DFT results

a-SiO₂ with a surface OH coverage of 4.1 per nm², reaction O-H* + Hf(NO3)4 → O-Hf(NO3)3* + HNO3, supercell area 1.45 nm², p_gas = 10 Pa | transition-state theory on ωB97M-V//r²SCAN+rVV10 (remark: r2SCAN+rVV10 missed its lab check on sticking probabilities; one patch of a glass that a learned potential made; the slab has a lower form) | activation energy of the reaction from the adsorbed state, from the local Arrhenius slope at 250 °C: 1.07 eV | lg(k/s⁻¹) for the reaction starting from the adsorbed state, 250 °C: 4.2 | log10(k_−1/s⁻¹) for the reverse step at 250 °C: 8.6 | log10 of the probability of reaction per gas-surface collision at 250 °C: -2.0